Computed values

crystal	space group	case	method	remark	⁹¹Zr quadrupole coupling constant C_Q [MHz]	spin-up minus spin-down electron count in the atom's Voronoi cell [electrons]
baddeleyite (zirconium dioxide)	-	Cd_Zr defect, charge -1, spin 1/2, about C1 symmetry, nucleus: Zr with 7 O at 2.10 to 2.17 Å, 2.1 Å from the atom with the most spin	DD-PBE0 on HSE06 geometries	this charge is never the stable one	-37.0	-0.018
HfZrO4	Pc	F on O's site next to Y on Zr's site, polar orthorhombic phase, Hf and Zr in alternate (001) planes, charge +1, spin 1/2, on the O site with 1 Hf and 2 Zr at a mean 2.11 Å, about C1 symmetry, nucleus: Zr with 7 O at 1.99 to 2.27 Å, 3.11 Å from the atom with the most spin	r2SCAN on HSE06 geometries	a lower, rearranged state exists	24.7	-0.006